Calculated properties

## 3R-CuScO$_2$
DFT (r2SCAN) results
lattice contribution to the thermal conductivity at 300 K, maximized over direction (Boltzmann equation, r2SCAN functional): 28.85 W/m·K

## Hg2CdS3 (space group Imm2), (130) surface
DFT (r2SCAN) results
γ$_{surf}$: 0.32 J/m^2

## orthorhombic thallium copper tin telluride (Tl$_2$Cu$_2$SnTe$_4$) (space group Fmm2), (010) face
r2SCAN+rVV10 results
remark: may be polar
γ$_{surf}$: 0.47 J/m^2

## tetragonal Ba$_3$LaTl$_4$ intermetallic (space group P4/mmm)
DFT (r2SCAN) results
shear modulus of elasticity: 17 GPa
elastic modulus: 42 GPa